Calculated properties

Al2 Ba3 Sb4 (space group Pnnm), temperature: 900, bands: hse06, carriers: holes, doping: 19; AMSET without the carriers' screening of phonons (r2SCAN's bands fitted to HSE06's, with spin-orbit coupling); Seebeck coefficient with 10¹⁹ holes per cm³ at 900 K by AMSET: 324 μV/K; peak power factor with holes at 900 K by AMSET: 5.6 μW/(cm K²); peak power factor with holes at 900 K by AMSET along the best axis: 14.6 μW/(cm K²); ratio of the best axis's peak power factor with holes at 900 K by AMSET to the worst axis's at that doping: 13.5; peak figure of merit with holes at 900 K for an assumed lattice: 0.42
Mg1 Sb4 Zn3 (space group P21), temperature: 900, bands: hse06, carriers: holes, doping: 19; AMSET without the carriers' screening of phonons (r2SCAN's bands fitted to HSE06's, with spin-orbit coupling); Seebeck coefficient with 10¹⁹ holes per cm³ at 900 K by AMSET: 336 μV/K; peak power factor with holes at 900 K by AMSET: 29.0 μW/(cm K²); peak power factor with holes at 900 K by AMSET along the best axis: 34.5 μW/(cm K²); ratio of the best axis's peak power factor with holes at 900 K by AMSET to the worst axis's at that doping: 1.5; peak figure of merit with holes at 900 K for an assumed lattice: 1.26
Ag1 Au1 Cu1 Te6 Y3 (space group P3), temperature: 900, bands: hse06, carriers: holes, doping: 19; AMSET without the carriers' screening of phonons (r2SCAN's bands fitted to HSE06's, with spin-orbit coupling); Seebeck coefficient with 10¹⁹ holes per cm³ at 900 K by AMSET: 391 μV/K; peak power factor with holes at 900 K by AMSET: 14.1 μW/(cm K²); peak power factor with holes at 900 K by AMSET along the best axis: 14.3 μW/(cm K²); ratio of the best axis's peak power factor with holes at 900 K by AMSET to the worst axis's at that doping: 1.1; peak figure of merit with holes at 900 K for an assumed lattice: 0.76
Co1 Ge1 Pa1 (space group F-43m), temperature: 900, bands: hse06, carriers: holes, doping: 19; AMSET without the carriers' screening of phonons (r2SCAN's bands fitted to HSE06's, with spin-orbit coupling); Seebeck coefficient with 10¹⁹ holes per cm³ at 900 K by AMSET: 264 μV/K; peak power factor with holes at 900 K by AMSET: 66.6 μW/(cm K²); peak power factor with holes at 900 K by AMSET along the best axis: 66.6 μW/(cm K²); ratio of the best axis's peak power factor with holes at 900 K by AMSET to the worst axis's at that doping: 1.0; peak figure of merit with holes at 900 K for an assumed lattice: 1.79